DFT results

formula	symmetry	functional	elastic-constant Debye temperature TD [K]
TaVB4	Immm	PET-OMAD-S (machine-learned potential)	786.9